{"compound": "BeNNa", "space_group": "P-6m2", "system": "carriers: holes", "method": "full matrix elements in PBEsol, on HSE06's bands", "full-matrix-element hole mobility [cm2/V·s]": 17}